DFT results

With r2SCAN, we obtain for Ni at infinite dilution in FeV2B2 (space group P4/mbm) a Ni solution energy E_sol of 0.18 eV, an enthalpy of solution of Ni at saturation of 0.64 eV and a relaxation volume of the Ni solute of -0.6 Å3.
Calculations on Ni at infinite dilution in ZrHf5N6 (space group C2/m) with r2SCAN yield a Ni solution energy E_sol of 0.73 eV, an enthalpy of solution of Ni at saturation of 0.86 eV and a relaxation volume of the Ni solute of -0.8 Å3.
With r2SCAN, we obtain for Ni at infinite dilution in ordered Sn0.25Ge0.75 (space group P-4m2) a Ni solution energy E_sol of 0.92 eV, an enthalpy of solution of Ni at saturation of 1.44 eV and a relaxation volume of the Ni solute of -23.1 Å3.